First-principles data

formula & case & functional & remark & result \\
\hline
wurtzite GaN with Ca on 12.5% of the cation sites and Zr on 12.5% of the cation sites & stress-free, one quasi-random Ga36Ca6Zr6N48 cell, uniform polarization reversal through the layered hexagonal structure & r2SCAN & not checked against measurements & switching barrier Eb 286.5 meV per formula unit; total energy change on polarization reversal with the dopant configuration frozen -2.0 meV per formula unit; spontaneous polarisation along c, taken as half the switched charge 117.4 μC/cm2 \\
wurtzite Al0.75Sc0.25N with Y on 12.5% of the cation sites & stress-free, one quasi-random Al30Sc12Y6N48 cell, lowest unconstrained path found for polarization reversal in 48 formula units & LDA & not checked against measurements & switching barrier Eb 50.7 meV per formula unit \\